DFT results

At the HSE06 level, a defect pair of a nitrogen-on-oxygen substitution and a hydrogen interstitial defect in theta-Al2O3 (ground-state configuration in each charge state) (remark: the pair may not be bound; its two charges lie on unlike sites or axes; not checked against measurements) shows a (+2/0) charge transition level above the VBM at -1.5% hydrostatic volume change of 0.747 eV, a (+2/0) charge transition level above the VBM at +1.5% hydrostatic volume change of 0.803 eV, an ε(+2/0) − E_VBM at -2% biaxial (001) strain of 0.559 eV, an ε(+2/0) − E_VBM at +2% biaxial (001) strain of 0.991 eV, a defect level E(+2/0) − E_v, uniaxially stressed along [100] to -1% strain of 0.716 eV and a defect level E(+2/0) − E_v, uniaxially stressed along [100] to +1% strain of 0.833 eV. According to HSE06, a defect pair of a fluorine-on-oxygen substitution and a zirconium-on-scandium substitution in cubic Sc2O3 (Ia-3) (ground-state configuration in each charge state) (remark: the supercell may bias an open shell's anisotropy; not checked against measurements) has a (0/-1) charge transition level above the VBM at -1.5% hydrostatic volume change of 5.546 eV, a (0/-1) charge transition level above the VBM at +1.5% hydrostatic volume change of 5.457 eV, a thermodynamic transition level 0/-1 above the valence band edge for -2% biaxial strain on (001), in the most stable defect orientation of 5.504 eV, a thermodynamic transition level 0/-1 above the valence band edge for +2% biaxial strain on (001), in the most stable defect orientation of 5.352 eV, an ε(0/-1) − E_VBM for the lowest-energy orientation under [110] uniaxial stress at -1% strain of 5.506 eV and an ε(0/-1) − E_VBM for the lowest-energy orientation under [110] uniaxial stress at +1% strain of 5.468 eV. At the HSE06 level, a defect pair of a gallium-on-indium substitution and an indium vacancy defect in bixbyite In2O3 (ground-state configuration in each charge state) (remark: its two charges lie on unlike sites or axes; not checked against measurements) shows a (-1/-3) charge transition level above the VBM at -1.5% hydrostatic volume change of 2.328 eV, a thermodynamic transition level -1/-3 above the valence band edge for -2% biaxial strain on (001), in the most stable defect orientation of 2.383 eV, a thermodynamic transition level -1/-3 above the valence band edge for +2% biaxial strain on (001), in the most stable defect orientation of 2.148 eV, an ε(-1/-3) − E_VBM for the lowest-energy orientation under [110] uniaxial stress at -1% strain of 2.286 eV and an ε(-1/-3) − E_VBM for the lowest-energy orientation under [110] uniaxial stress at +1% strain of 2.223 eV. At the HSE06 level, a defect pair of a nitrogen-on-oxygen substitution and an yttrium-on-hafnium substitution in HfSiO4 (I41/amd) (ground-state configuration in each charge state) (remark: the pair may not be bound; the supercell may bias an open shell's anisotropy; not checked against measurements) shows a (0/-1) charge transition level above the VBM at -1.5% hydrostatic volume change of 2.012 eV, a (0/-1) charge transition level above the VBM at +1.5% hydrostatic volume change of 2.000 eV, an ε(0/-1) − E_VBM at -2% biaxial (001) strain of 2.016 eV, an ε(0/-1) − E_VBM at +2% biaxial (001) strain of 1.992 eV, an ε(0/-1) − E_VBM for the lowest-energy orientation under [100] uniaxial stress at -1% strain of 2.021 eV and an ε(0/-1) − E_VBM for the lowest-energy orientation under [100] uniaxial stress at +1% strain of 2.018 eV. According to HSE06, a defect pair of a beryllium-on-gallium substitution and a sulfur-on-oxygen substitution in beta-Ga2O3 (ground-state configuration in each charge state) (remark: its two charges lie on unlike sites or axes; not checked against measurements) has a (+3/+1) charge transition level above the VBM at -1.5% hydrostatic volume change of 1.729 eV, a (+3/+1) charge transition level above the VBM at +1.5% hydrostatic volume change of 1.885 eV, an ε(+3/+1) − E_VBM at -2% biaxial (001) strain of 1.769 eV, an ε(+3/+1) − E_VBM at +2% biaxial (001) strain of 1.764 eV, a defect level E(+3/+1) − E_v, uniaxially stressed along [100] to -1% strain of 1.825 eV and a defect level E(+3/+1) − E_v, uniaxially stressed along [100] to +1% strain of 1.788 eV. According to HSE06, Zr on Al's site next to interstitial N in wurtzite AlN (P63mc) (in its lowest form at each charge) (remark: it may have changed its form; not checked against measurements) has a (+1/0) charge transition level above the VBM at -1.5% hydrostatic volume change of 1.852 eV and an ε(+1/0) − E_VBM at -2% biaxial (001) strain of 2.121 eV. According to HSE06, a titanium-on-boron substitution in zinc-blende BAs (ground-state configuration in each charge state) (remark: not checked against measurements) has a (0/-1) charge transition level above the VBM at -1.5% hydrostatic volume change of 1.347 eV, a (0/-1) charge transition level above the VBM at +1.5% hydrostatic volume change of 1.351 eV, a thermodynamic transition level 0/-1 above the valence band edge for -2% biaxial strain on (001), in the most stable defect orientation of 1.325 eV, a thermodynamic transition level 0/-1 above the valence band edge for +2% biaxial strain on (001), in the most stable defect orientation of 1.214 eV, an ε(0/-1) − E_VBM for the lowest-energy orientation under [110] uniaxial stress at -1% strain of 1.303 eV and an ε(0/-1) − E_VBM for the lowest-energy orientation under [110] uniaxial stress at +1% strain of 1.315 eV. According to HSE06, a defect pair of a calcium-on-gallium substitution and a sulfur-on-nitrogen substitution in wurtzite GaN (P63mc) (ground-state configuration in each charge state) (remark: not checked against measurements) has a (+1/0) charge transition level above the VBM at -1.5% hydrostatic volume change of 0.310 eV, a (+1/0) charge transition level above the VBM at +1.5% hydrostatic volume change of 0.323 eV, an ε(+1/0) − E_VBM at -2% biaxial (001) strain of 0.296 eV, an ε(+1/0) − E_VBM at +2% biaxial (001) strain of 0.213 eV, an ε(+1/0) − E_VBM for the lowest-energy orientation under [100] uniaxial stress at -1% strain of 0.279 eV and an ε(+1/0) − E_VBM for the lowest-energy orientation under [100] uniaxial stress at +1% strain of 0.288 eV. At the HSE06 level, a defect pair of a substitutional beryllium dopant and the vacancy in diamond (C) (ground-state configuration in each charge state) shows a (0/-1) charge transition level above the VBM at -1.5% hydrostatic volume change of 2.022 eV, a (0/-1) charge transition level above the VBM at +1.5% hydrostatic volume change of 1.967 eV, a thermodynamic transition level 0/-1 above the valence band edge for -2% biaxial strain on (001), in the most stable defect orientation of 1.841 eV, a thermodynamic transition level 0/-1 above the valence band edge for +2% biaxial strain on (001), in the most stable defect orientation of 1.617 eV, an ε(0/-1) − E_VBM for the lowest-energy orientation under [110] uniaxial stress at -1% strain of 1.935 eV and an ε(0/-1) − E_VBM for the lowest-energy orientation under [110] uniaxial stress at +1% strain of 1.873 eV. At the HSE06 level, a defect pair of an aluminum-on-silicon substitution and an aluminum-on-silicon substitution in 3C-SiC (ground-state configuration in each charge state) (remark: the pair may not be bound; not checked against measurements) shows a (-1/-2) charge transition level above the VBM at -1.5% hydrostatic volume change of 0.906 eV, a (-1/-2) charge transition level above the VBM at +1.5% hydrostatic volume change of 0.887 eV, a thermodynamic transition level -1/-2 above the valence band edge for -2% biaxial strain on (001), in the most stable defect orientation of 0.935 eV, a thermodynamic transition level -1/-2 above the valence band edge for +2% biaxial strain on (001), in the most stable defect orientation of 0.783 eV, an ε(-1/-2) − E_VBM for the lowest-energy orientation under [110] uniaxial stress at -1% strain of 0.904 eV and an ε(-1/-2) − E_VBM for the lowest-energy orientation under [110] uniaxial stress at +1% strain of 0.868 eV. At the HSE06 level, a defect pair of a copper-on-zinc substitution and a tin-on-zinc substitution in zincite (ZnO) (ground-state configuration in each charge state) (remark: a doubtful electronic state; its two charges lie on unlike sites or axes; not checked against measurements) shows a (+2/+1) charge transition level above the VBM at -1.5% hydrostatic volume change of 1.758 eV, a (+2/+1) charge transition level above the VBM at +1.5% hydrostatic volume change of 1.742 eV, an ε(+2/+1) − E_VBM at -2% biaxial (001) strain of 1.893 eV, an ε(+2/+1) − E_VBM at +2% biaxial (001) strain of 1.703 eV, an ε(+2/+1) − E_VBM for the lowest-energy orientation under [100] uniaxial stress at -1% strain of 1.762 eV and an ε(+2/+1) − E_VBM for the lowest-energy orientation under [100] uniaxial stress at +1% strain of 1.715 eV. At the HSE06 level, a defect pair of a lithium-on-magnesium substitution and a sodium-on-magnesium substitution in rock-salt MgO (ground-state configuration in each charge state) (remark: the pair may not be bound; the supercell may bias an open shell's anisotropy; not checked against measurements) shows a (-1/-2) charge transition level above the VBM at -1.5% hydrostatic volume change of 1.044 eV, a (-1/-2) charge transition level above the VBM at +1.5% hydrostatic volume change of 1.003 eV, a thermodynamic transition level -1/-2 above the valence band edge for -2% biaxial strain on (001), in the most stable defect orientation of 1.007 eV, a thermodynamic transition level -1/-2 above the valence band edge for +2% biaxial strain on (001), in the most stable defect orientation of 0.963 eV, an ε(-1/-2) − E_VBM for the lowest-energy orientation under [110] uniaxial stress at -1% strain of 1.026 eV and an ε(-1/-2) − E_VBM for the lowest-energy orientation under [110] uniaxial stress at +1% strain of 0.984 eV. At the HSE06 level, a defect pair of a fluorine-on-oxygen substitution and a scandium-on-hafnium substitution in ordered Hf0.5Zr0.5O2 (Pc) (ordered alloy, ground-state structure in each charge state) (remark: the supercell may bias an open shell's anisotropy; not checked against measurements) shows a (0/-1) charge transition level above the VBM at -1.5% hydrostatic volume change of 5.533 eV, a (0/-1) charge transition level above the VBM at +1.5% hydrostatic volume change of 5.430 eV, an ε(0/-1) − E_VBM at +2% biaxial (001) strain of 5.419 eV, a defect level E(0/-1) − E_v, uniaxially stressed along [100] to -1% strain of 5.451 eV and a defect level E(0/-1) − E_v, uniaxially stressed along [100] to +1% strain of 5.501 eV. At the HSE06 level, a defect pair of a niobium-on-zirconium substitution and an yttrium-on-zirconium substitution in m-ZrO2 (ground-state configuration in each charge state) (remark: the supercell may bias an open shell's anisotropy; not checked against measurements) shows a (+1/0) charge transition level above the VBM at -1.5% hydrostatic volume change of 0.358 eV, a (+1/0) charge transition level above the VBM at +1.5% hydrostatic volume change of 0.378 eV, an ε(+1/0) − E_VBM at -2% biaxial (001) strain of 0.386 eV, an ε(+1/0) − E_VBM at +2% biaxial (001) strain of 0.390 eV, a defect level E(+1/0) − E_v, uniaxially stressed along [100] to -1% strain of 0.366 eV and a defect level E(+1/0) − E_v, uniaxially stressed along [100] to +1% strain of 0.356 eV. At the HSE06 level, a defect pair of an indium-on-hafnium substitution and a titanium-on-hafnium substitution in m-HfO2 (ground-state configuration in each charge state) (remark: the pair may not be bound; the supercell may bias an open shell's anisotropy; its two charges lie on unlike sites or axes; not checked against measurements) shows a (-2/-3) charge transition level above the VBM at -1.5% hydrostatic volume change of 5.597 eV, a (-2/-3) charge transition level above the VBM at +1.5% hydrostatic volume change of 5.384 eV, an ε(-2/-3) − E_VBM at -2% biaxial (001) strain of 5.757 eV, an ε(-2/-3) − E_VBM at +2% biaxial (001) strain of 5.229 eV, a defect level E(-2/-3) − E_v, uniaxially stressed along [100] to -1% strain of 5.564 eV and a defect level E(-2/-3) − E_v, uniaxially stressed along [100] to +1% strain of 5.403 eV. According to HSE06, Be on Ga's site next to a vacancy of As in CuAu-I ordered InGaAs2 (P-4m2) (an ordered alloy, in its lowest form at each charge) (remark: a charge isn't stable at this strain; not checked against measurements) has a (+2/0) charge transition level above the VBM at -1.5% hydrostatic volume change of -0.031 eV, an ε(+2/0) − E_VBM at -2% biaxial (001) strain of -0.180 eV and an ε(+2/0) − E_VBM for the lowest-energy orientation under uniaxial stress along tetragonal [100] at -1% strain of -0.045 eV.